Simulation summary

1. hafnium in place of an molybdenum atom in amorphous MoN, averaged over sites: RPBE on r2SCAN geometries (remark: not checked against measurements; a learned potential made the glass; some hops don't start from their lowest state; sites were chosen for an easy hop of the host's atom) barrier to hop into a neighbouring Mo vacancy 0.64 eV